Computed values

Compound; Symmetry; System; experiment; Theory; Remark; Result
CuAu-type In0.5Ga0.5As; -; H_i-Te_As complex, alloy in an ordered configuration; -; HSE06; "the host may rearrange around Te_As–H_i(0); shallow levels aren't counted"; lowest stable charge 0 e
ordered BaSe0.8S0.2 (001); Immm; terminated by a half-occupied layer of BaSe over BaSe, BaSe and BaSe, from the bulk band edges; -; HSE06; -; ionization potential 4.95 eV
barium manganese scandium sulfide Ba2MnScS5; Cmc21; (010) slab, terminated by S over S and Mn, from the bulk band edges; -; r²SCAN+rVV10; -; ionization potential 5.33 eV
33R-SiC; R3m; (01-12) surface, ending in Si over C (out of SiC) and Si and, on the other side, ending in C over Si, C, Si (out of SiC) and C; SiC (phase not stated): mean surface energy 2.8 J/m² (ceramic); r2SCAN; -; "mean surface energy 3.65 J/m²; mean tensile surface stress averaged over directions -0.6 N/m"
B0.077Ga0.923P; F-43m; random mixed crystal; -; HSE06; -; "calculated band gap with spin-orbit coupling 2.13 eV; least direct gap at the points calculated 2.94 eV; calculated gap bowing 1.04 eV"
SnTa2O6; C2/c; (100) surface, ending in half a plane of Sn over O, from the bulk band edges; -; r2SCAN; -; electron affinity 2.80 eV
Na2Te2O5; C2/c; interstitial H; -; r²SCAN with HSE06 band edges; further charges may be stable; "zero phonon line (hole capture at charge -1) 2.96 eV; relaxation energy (hole capture at charge -1) 1.90 eV; emission peak if radiative (hole capture at charge -1) 1.07 eV; emission width at 300 K (hole capture at charge -1) 0.78 eV"
zirconium aluminum antimonide Zr5AlSb3; P63/mcm; (0001) slab, terminated by a half-occupied layer of Zr2Al over Zr3Sb3; -; r2SCAN; -; surface energy 1.48 J/m2
Ca4Bi2O9; P-3c1; -; -; r2SCAN; -; "energy above hull 7 meV/atom; cohesive energy 4.82 eV/atom; density 5.53 g/cm³; formation energy with spin-orbit coupling -2.191 eV/atom"
potassium technetium bromide KTcBr5; P-1; -; -; r²SCAN+rVV10; -; formation energy -0.97 eV/atom
zinc titanium oxide Zn2Ti3O8; P4332; small electron polaron; -; r2SCAN; -; "trapping energy 0.13 eV; level below conduction band 0.82 eV; distortion energy 0.69 eV; hopping barrier 0.05 eV"
pekovite (SrSi2B2O8); -; (100) slab, terminated by O (out of 3 O) over 2 B, 2 O (out of 3 O), 2 O, Sr, 2 O, 2 Si, O, O, 2 Si, 2 O, Sr, 2 O and 3 O; -; r2SCAN; -; surface energy 0.69 J/m2